Simulation summary

PBE0-D3(BJ)//ωB97X-D3(BJ) predicts that the gas-phase dissociative electron attachment e⁻ + RuI2(CO)3 → RuI(CO)3⁻ + I (remark: not checked against measurements) has a thermochemical threshold energy at 0 K of -0.82 eV. r2SCAN-D4//ωB97X-D3(BJ) predicts that the gas-phase dissociative electron attachment e⁻ + SiMe2(nPr) → SiMe(nPr) + CH3⁻ (remark: not checked against measurements) has a thermochemical threshold energy at 0 K of 2.91 eV. PBE0-D3(BJ)//ωB97X-D3(BJ) gives the gas-phase dissociative electron attachment e⁻ + In(hmds) → In⁻ + hmds (hmds: bis(trimethylsilyl)amido) (remark: not checked against measurements; an atom's spin-orbit lowering may be too small) a thermochemical threshold energy at 0 K of 3.02 eV. r2SCAN-D4//ωB97X-D3(BJ) predicts that the reaction SiH₂(CO)(g) + e⁻ → SiH(CO)⁺(g) + H⁻(g) + e⁻ (remark: not checked against measurements) has a thermochemical threshold energy at 0 K of 10.75 eV. r2SCAN-D4//ωB97X-D3(BJ) predicts that the gas-phase ion-pair formation e⁻ + GeBr4 → GeBr3⁺ + Br⁻ + e⁻ (remark: not checked against measurements) has a thermochemical threshold energy at 0 K of 7.86 eV. B2GP-PLYP-D3(BJ)//ωB97X-D3(BJ) gives the gas-phase dissociative ionization e⁻ + BMe2F → BMe2 + F⁺ + 2 e⁻ (remark: not checked against measurements) a thermochemical threshold energy at 0 K of 24.62 eV. B2GP-PLYP-D3(BJ)//ωB97X-D3(BJ) predicts that Nb–Cl bond cleavage on electron attachment to gas-phase NbCl giving Cl⁻ and neutral Nb (remark: not checked against measurements) has a thermochemical threshold energy at 0 K of 1.07 eV. CCSD(T)//ωB97X-D3(BJ) predicts that the gas-phase electron-impact dissociative ionization e + ScH₂(OH) → ScH(OH)⁺ + H + 2e (remark: not checked against measurements) has a thermochemical threshold energy at 0 K of 9.48 eV. ωB97M-V//ωB97X-D3(BJ) predicts that the gas-phase ion-pair formation e⁻ + AlMe(SiH3) → Al(SiH3)⁺ + CH3⁻ + e⁻ (remark: not checked against measurements) has a thermochemical threshold energy at 0 K of 9.26 eV. B2GP-PLYP-D3(BJ)//ωB97X-D3(BJ) gives dissociative electron ionisation of an isolated ZrFCl₂ molecule giving neutral ZrFCl, Cl⁺ and 2 outgoing electrons (remark: not checked against measurements) a thermochemical threshold energy at 0 K of 18.26 eV. r2SCAN-D4//ωB97X-D3(BJ) gives the gas-phase dissociative electron attachment e⁻ + SnMeCl2 → SnCl2⁻ + CH3 (remark: not checked against measurements) a thermochemical threshold energy at 0 K of -0.74 eV. CCSD(T)//ωB97X-D3(BJ) gives the gas-phase dissociative electron attachment e⁻ + CoFCl → CoF⁻ + Cl (remark: not checked against measurements) a thermochemical threshold energy at 0 K of 2.85 eV. B2GP-PLYP-D3(BJ)//ωB97X-D3(BJ) gives the gas-phase electron-impact dissociative ionization e + CHF₂Br → CHF₂⁺ + Br + 2e (remark: this method's mean absolute error is over its lab check's limit) a thermochemical threshold energy at 0 K of 11.55 eV. ωB97M-V//ωB97X-D3(BJ) gives the gas-phase dissociative electron attachment e⁻ + Mo(CO)3(CNMe) → Mo(CO)3 + CNMe⁻ (as loosely held pieces) (CNMe: methyl isocyanide) (remark: not checked against measurements) a thermochemical threshold energy at 0 K of 1.89 eV. ωB97M-V//ωB97X-D3(BJ) predicts that the gas-phase dissociative ionization e⁻ + PO2 → PO⁺ + O + 2 e⁻ (remark: not checked against measurements) has a thermochemical threshold energy at 0 K of 13.41 eV. B2GP-PLYP-D3(BJ)//ωB97X-D3(BJ) gives the fragmentation of an isolated Rh(CO)(PH₃) molecule into Rh(PH₃)⁻ and CO upon electron attachment (remark: not checked against measurements; a ground state's spin is unsure) a thermochemical threshold energy at 0 K of 1.55 eV.